Computed values

CoSeO4·5H2O (P-1); r2SCAN+U+rVV10; mean Bader charge (Co) 1.51 e; mean Bader charge (H) 0.64 e; mean Bader charge (Se) 2.97 e; mean Bader charge (O) -1.21 e
Sr3FeN3 (P6_3/m); r²SCAN; mean Bader charge (Sr) 1.37 e; mean Bader charge (Fe) 0.81 e; mean Bader charge (N) -1.61 e
Sc4Mo2Ge3C3 (C2/c); r²SCAN; mean Bader charge (Sc) 1.61 e; mean Bader charge (Mo) 0.96 e; mean Bader charge (Ge) -0.95 e; mean Bader charge (C) -1.84 e
NdCu9Sn4 (I4/mcm); r²SCAN; mean Bader charge (Nd) 1.56 e; mean Bader charge (Cu) -0.18 e; mean Bader charge (Sn) 0.01 e
YSbI6 (C2); r2SCAN+rVV10; mean Bader charge (Y) 1.97 e; mean Bader charge (Sb) 1.06 e; mean Bader charge (I) -0.50 e
Sn2SiS4 (P2_1/c); r2SCAN+rVV10; mean Bader charge (Sn) 1.10 e; mean Bader charge (Si) 2.69 e; mean Bader charge (S) -1.22 e
Mg6Pt2Ga (Immm); r²SCAN; mean Bader charge (Mg) 1.45 e; mean Bader charge (Pt) -3.32 e; mean Bader charge (Ga) -2.04 e
LiEuBS3 (Pnma); r²SCAN; mean Bader charge (Li) 0.90 e; mean Bader charge (Eu) 1.55 e; mean Bader charge (B) 1.66 e; mean Bader charge (S) -1.37 e
Ti2RhN (R-3m); r²SCAN; mean Bader charge (Ti) 1.55 e; mean Bader charge (Rh) -1.25 e; mean Bader charge (N) -1.84 e
Np2ClF6 (Immm); r2SCAN+U; mean Bader charge (Np) 2.62 e; mean Bader charge (Cl) -0.65 e; mean Bader charge (F) -0.77 e
Ca2HgCl6 (C2/m); r2SCAN+rVV10; mean Bader charge (Ca) 1.60 e; mean Bader charge (Hg) 0.95 e; mean Bader charge (Cl) -0.69 e
CoPa2ZrS5 (Cmc21); r²SCAN; mean Bader charge (Co) 0.18 e; mean Bader charge (Pa) 1.98 e; mean Bader charge (Zr) 1.88 e; mean Bader charge (S) -1.20 e
CuNiMnS4 (Imma); r²SCAN; mean Bader charge (Cu) 0.62 e; mean Bader charge (Ni) 0.80 e; mean Bader charge (Mn) 1.32 e; mean Bader charge (S) -0.68 e
Cs3KZn2Br8 (P-3m1); r2SCAN+rVV10; mean Bader charge (Cs) 0.87 e; mean Bader charge (K) 0.82 e; mean Bader charge (Zn) 1.03 e; mean Bader charge (Br) -0.69 e
La3NiRh (C2/m); r²SCAN; mean Bader charge (La) 1.01 e; mean Bader charge (Ni) -1.32 e; mean Bader charge (Rh) -1.72 e
Li5AuO4 (C2/m); r²SCAN; mean Bader charge (Li) 0.89 e; mean Bader charge (Au) 0.98 e; mean Bader charge (O) -1.35 e